Simulation summary

Ta3WRu2 in P4/mmm by PET-MAD-S 1.6 (machine-learned potential) -> E_form -0.3 eV atom⁻¹
WMo2O8 in P-3m1, sheet, 1 layer by DFT (LDA) -> E_form -2.1 eV atom⁻¹
Fe3Ir3Co8 in Cmmm by DFT-r2SCAN -> E_form 0.0 eV atom⁻¹
LiSeAsS in Cm by DFT (LDA) (remark: doubtful: it includes the strain energy of another functional's geometry) -> E_form -0.7 eV atom⁻¹
Hf4FePt in P4/mcc by r2SCAN+rVV10 -> E_form -0.4 eV atom⁻¹
SrAg2AlSe4 in I222 by DFT-r2SCAN -> E_form -1.0 eV atom⁻¹
Nb2TiVO8 in Cmmm by DFT-PBEsol -> E_form -2.7 eV atom⁻¹
GaAlSe3 in Cc by DFT-PBEsol -> E_form -0.7 eV atom⁻¹
VRuCoGa in F-43m by DFT-HSE06 (remark: doubtful: it includes the strain energy of another functional's geometry) -> E_form -0.5 eV atom⁻¹
Be2ZnSe3 in Cc by BEEF-vdW (remark: doubtful: it includes the strain energy of another functional's geometry) -> E_form -0.7 eV atom⁻¹
BaCaCoNaN in Imma by r2SCAN-L (remark: doubtful: it includes the strain energy of another functional's geometry) -> E_form -0.2 eV atom⁻¹
PbZnSeTe in P3m1 by rVV10 -> E_form -0.3 eV atom⁻¹